rhombohedral ZnCd4SSe4 in R3m, #160 by SCAN+rVV10 → hole eff. mass (directional harmonic avg.) 0.262 m_0
tetragonal Mg2SrH6 in P4/mmm, #123, external pressure of 12 GPa by N12 → V/N 10 Å^3/atom